## W2Co3PtNi2 in Pmm2, -0.75% uniaxial strain along [001]
PET-OMat-S (machine-learned potential) results
mean atomic volume: 12.4 Å³ per atom

## K8NaLi3As4 in Imm2, on the lattice of K8NaLi3P4
GW (G0W0@r2SCAN) results
computed smallest direct gap: 1.217 eV

## NbWMo6 intermetallic in P4/mmm
MS-B86bl results
reflectance R at λ = 589 nm: 58.42 %
refractive index n (λ = 589 nm): 3.944
589 nm extinction coefficient: 3.675
refractive index n (λ = 193 nm): 0.871
193 nm extinction coefficient: 3.214

## In5GaAs2Sb4 in Cm, biaxially strained by +0.5% in the (010) plane
r2SCAN meta-GGA results
total energy per atom referenced to zero strain: 0.446 meV per atom
average in-plane normal stress (+ tensile, − compressive): 0.478 GPa